Calculated properties

Crystal; Functional; Remark; Result
film of a-Ga0.7La0.3O1.5 on monolayer WS2; DFT-r2SCAN; "a learned potential made the glass; this method failed its lab check"; "dielectric layer mass density 5.318 g/cm^3; electronic dielectric constant of the gate insulator 3.570"
film of a-SiO2 on SiGe; r2SCAN with hybrid band edges, after melting in r2SCAN; this method failed its lab check; "electron barrier height 3.474 eV; hole barrier height 5.475 eV"
cubic YPd3 (110) deposited on ferroelectric orthorhombic HfO2 (110); r2SCAN+rVV10; -; "shortest film–substrate distance 2.20 Å; interfacial dipole energy 0.35 eV"
P-4m2 InGaSb2(100) [zincblende (110)] on P4/ncc Sr3SiO5(101); r2SCAN+rVV10; -; "ideal work of separation (W_sep) 0.76 J/m^2; shortest film–substrate distance 2.12 Å; interfacial dipole energy 1.46 eV"